polar orthorhombic (Pca21) Hf0.5Zr0.5O2 with Y on 12.5% of the cation sites and compensating vacancies on 3.12% of the O sites, (001) film, -2% biaxial strain, Hf14Zr14Y4O62 SQS cell, homogeneous polarization switching via Pbcm with O crossing the cation planes by r²SCAN+rVV10 (remark: this method missed its lab check; real films switch at far lower fields) → forward intrinsic coercive field (maximum-slope estimate from the switching path) 23.3 MV/cm, backward intrinsic coercive field (maximum-slope estimate from the switching path) 29.9 MV/cm
wurtzite-type AlN containing 4.17 at.% substitutional phosphorus on an anion basis, stress-free conditions, Al48P2N46 computational cell, concerted polarization reversal of the whole cell via the layered hexagonal geometry by r²SCAN+rVV10 (remark: this method missed its lab check; real films switch at far lower fields) → forward intrinsic coercive field (maximum-slope estimate from the switching path) 36.7 MV/cm, backward intrinsic coercive field (maximum-slope estimate from the switching path) 36.8 MV/cm
wurtzite Al0.75Sc0.25N with Zn on 8.33% of the cation sites and Hf on 8.33% of the cation sites, stress-free, one quasi-random Al28Sc12Hf4Zn4N48 cell, uniform polarization reversal through the layered hexagonal structure by r²SCAN (remark: the same calculation in r2SCAN+rVV10 missed its lab check; real films switch at far lower fields) → forward intrinsic coercive field (maximum-slope estimate from the switching path) 12.7 MV/cm, backward intrinsic coercive field (maximum-slope estimate from the switching path) 12.0 MV/cm
polar orthorhombic (Pca21) ZrO2 with Zn on 3.12% of the cation sites and compensating vacancies on 1.56% of the O sites, (111) film, -2% biaxial strain, Zr31ZnO63 SQS cell, homogeneous polarization switching via Pbcm with O crossing the cation planes by LDA (remark: the same calculation in r2SCAN+rVV10 missed its lab check; real films switch at far lower fields) → forward intrinsic coercive field (maximum-slope estimate from the switching path) 13.5 MV/cm, backward intrinsic coercive field (maximum-slope estimate from the switching path) 13.7 MV/cm
wurtzite GaN with 12.5% Be and 12.5% Ge on the cation sublattice, zero external stress, single Ga36Be6Ge6N48 SQS cell, concerted ferroelectric switching via layered hexagonal geometry by r²SCAN (remark: the same calculation in r2SCAN+rVV10 missed its lab check; real films switch at far lower fields) → forward intrinsic coercive field (maximum-slope estimate from the switching path) 36.8 MV/cm, backward intrinsic coercive field (maximum-slope estimate from the switching path) 37.3 MV/cm
wurtzite-type Zn0.67Mg0.33O containing Al at 8.33% of cation sites and charge-balancing cation vacancies at 4.17% of cation sites, zero external stress, single Zn26Mg16Al4O48 SQS cell, concerted ferroelectric switching via layered hexagonal geometry by r²SCAN (remark: the same calculation in r2SCAN+rVV10 missed its lab check; real films switch at far lower fields) → forward intrinsic coercive field (maximum-slope estimate from the switching path) 8.1 MV/cm, backward intrinsic coercive field (maximum-slope estimate from the switching path) 7.6 MV/cm
polar orthorhombic (Pca21) HfO2 with La on 6.25% of the cation sites and compensating vacancies on 1.56% of the O sites, (001) film at -1% biaxial strain, one quasi-random Hf30La2O63 cell, uniform polarization reversal with oxygen crossing the cation planes, through Pbcm by PBEsol (remark: the same calculation in r2SCAN+rVV10 missed its lab check; real films switch at far lower fields) → forward intrinsic coercive field (maximum-slope estimate from the switching path) 18.4 MV/cm, backward intrinsic coercive field (maximum-slope estimate from the switching path) 17.6 MV/cm
Y- and H-doped o-HfO2 (Pca2₁), Y on 6.25% of cation sites and H on 3.12% of anion sites, zero stress, one Hf30Y2O62H2 SQS supercell, coherent switching path through the t-phase by PBEsol (remark: the same calculation in r2SCAN+rVV10 missed its lab check; real films switch at far lower fields) → forward intrinsic coercive field (maximum-slope estimate from the switching path) 15.9 MV/cm, backward intrinsic coercive field (maximum-slope estimate from the switching path) 14.1 MV/cm
polar orthorhombic (Pca21) HfO2 with Ba on 6.25% of the cation sites and Nb on 12.5% of the cation sites, zero stress, single Hf26Nb4Ba2O64 SQS cell, homogeneous polarization switching with polar and spacer layers interchanged by r²SCAN (remark: the same calculation in r2SCAN+rVV10 missed its lab check; real films switch at far lower fields) → forward intrinsic coercive field (maximum-slope estimate from the switching path) 7.5 MV/cm, backward intrinsic coercive field (maximum-slope estimate from the switching path) 10.5 MV/cm
polar orthorhombic (Pca21) ZrO2 with Al on 3.12% of the cation sites and V on 3.12% of the cation sites, stress-free, one quasi-random Zr30AlVO64 cell, uniform polarization reversal with oxygen crossing the cation planes, through Pbcm by r²SCAN+rVV10 (remark: this method missed its lab check; real films switch at far lower fields) → forward intrinsic coercive field (maximum-slope estimate from the switching path) 12.7 MV/cm, backward intrinsic coercive field (maximum-slope estimate from the switching path) 13.4 MV/cm
ferroelectric Pca21-phase ZrO2 with uncompensated V_O (3.12% of O sites), (111) film at +2% biaxial strain (Zr32O62 cell), uniform switching through the Pbcm phase, oxygen moving across the cation layers by r²SCAN (remark: the same calculation in r2SCAN+rVV10 missed its lab check; real films switch at far lower fields) → forward intrinsic coercive field (maximum-slope estimate from the switching path) 15.0 MV/cm, backward intrinsic coercive field (maximum-slope estimate from the switching path) 14.6 MV/cm
polar orthorhombic (Pca21) Hf0.25Zr0.75O2 with Ca on 6.25% of the cation sites and compensating vacancies on 3.12% of the O sites, unstressed, one Zr23Hf7Ca2O62 SQS, uniform polarization inversion, SA-type oxygen displacement across the cation planes, Pbcm structure on the path by r²SCAN (remark: the same calculation in r2SCAN+rVV10 missed its lab check; real films switch at far lower fields) → forward intrinsic coercive field (maximum-slope estimate from the switching path) 17.5 MV/cm, backward intrinsic coercive field (maximum-slope estimate from the switching path) 17.5 MV/cm
wurtzite AlN with In on 8.33% of the cation sites and Y on 8.33% of the cation sites, stress-free, one quasi-random Al40In4Y4N48 cell, uniform polarization reversal through the layered hexagonal structure by PBEsol (remark: the same calculation in r2SCAN+rVV10 missed its lab check; real films switch at far lower fields) → forward intrinsic coercive field (maximum-slope estimate from the switching path) 27.2 MV/cm, backward intrinsic coercive field (maximum-slope estimate from the switching path) 26.4 MV/cm
wurtzite-type Al0.75Sc0.25N containing Zr at 6.25% of cation sites and charge-balancing cation vacancies at 2.08% of cation sites, (0001)-oriented film at -3% epitaxial strain, biaxial, one Al32Sc12Zr3N48 special quasirandom structure, uniform switching through the hexagonal layered (h-BN-type) phase by r²SCAN (remark: the same calculation in r2SCAN+rVV10 missed its lab check; real films switch at far lower fields) → forward intrinsic coercive field (maximum-slope estimate from the switching path) 32.8 MV/cm, backward intrinsic coercive field (maximum-slope estimate from the switching path) 32.6 MV/cm
wurtzite-type Al0.75Sc0.25N containing 4.17 at.% substitutional arsenic on an anion basis, zero external stress, single Al36Sc12N46As2 SQS cell, concerted ferroelectric switching via layered hexagonal geometry by PBEsol (remark: the same calculation in r2SCAN+rVV10 missed its lab check; real films switch at far lower fields) → forward intrinsic coercive field (maximum-slope estimate from the switching path) 19.2 MV/cm, backward intrinsic coercive field (maximum-slope estimate from the switching path) 16.9 MV/cm
wurtzite GaN with Li on 2.08% of the cation sites and Hf on 4.17% of the cation sites, stress-free, one quasi-random Ga45Hf2LiN48 cell, uniform polarization reversal through the layered hexagonal structure by PBEsol (remark: the same calculation in r2SCAN+rVV10 missed its lab check; real films switch at far lower fields) → forward intrinsic coercive field (maximum-slope estimate from the switching path) 33.6 MV/cm, backward intrinsic coercive field (maximum-slope estimate from the switching path) 33.6 MV/cm
polar orthorhombic (Pca21) ZrO2 with La on 6.25% of the cation sites and Nb on 6.25% of the cation sites, uniform switching through the tetragonal structure, (001) film, ε_biax = 0%, one quasirandom Zr28La2Nb2O64 cell by r²SCAN (remark: the same calculation in r2SCAN+rVV10 missed its lab check; real films switch at far lower fields) → forward intrinsic coercive field (maximum-slope estimate from the switching path) 6.9 MV/cm, backward intrinsic coercive field (maximum-slope estimate from the switching path) 6.2 MV/cm
polar orthorhombic (Pca21) ZrO2 with Ga on 6.25% of the cation sites and compensating vacancies on 1.56% of the O sites, (001) film, +2% biaxial strain, Zr30Ga2O63 SQS cell, homogeneous polarization switching via Pbcm with O crossing the cation planes by r²SCAN+rVV10 (remark: this method missed its lab check; real films switch at far lower fields) → forward intrinsic coercive field (maximum-slope estimate from the switching path) 15.8 MV/cm, backward intrinsic coercive field (maximum-slope estimate from the switching path) 13.9 MV/cm
Mg-doped polar orthorhombic (Pca2_1) ZrO2 with Mg on 3.12% of cation sites, compensating vacancies on 1.56% and uncompensated vacancies on 3.12% of the O sites, zero stress, single Zr31MgO61 SQS cell, homogeneous polarization switching with polar and spacer layers interchanged by PBEsol (remark: the same calculation in r2SCAN+rVV10 missed its lab check; real films switch at far lower fields) → forward intrinsic coercive field (maximum-slope estimate from the switching path) 7.3 MV/cm, backward intrinsic coercive field (maximum-slope estimate from the switching path) 3.2 MV/cm
wurtzite GaN with 8.33% Zn and 8.33% Zr on the cation sublattice, (0001)-oriented film at +2% epitaxial strain, biaxial, one Ga40Zn4Zr4N48 special quasirandom structure, uniform switching through the hexagonal layered (h-BN-type) phase by r²SCAN (remark: the same calculation in r2SCAN+rVV10 missed its lab check; real films switch at far lower fields) → forward intrinsic coercive field (maximum-slope estimate from the switching path) 30.0 MV/cm, backward intrinsic coercive field (maximum-slope estimate from the switching path) 30.1 MV/cm
polar orthorhombic (Pca21) HfO2 with Gd on 6.25% of the cation sites and compensating vacancies on 1.56% of the O sites, (111) film, -2% biaxial strain, Hf30Gd2O63 SQS cell, homogeneous polarization switching via Pbcm with O crossing the cation planes by r²SCAN (remark: the same calculation in r2SCAN+rVV10 missed its lab check; real films switch at far lower fields) → forward intrinsic coercive field (maximum-slope estimate from the switching path) 17.4 MV/cm, backward intrinsic coercive field (maximum-slope estimate from the switching path) 17.5 MV/cm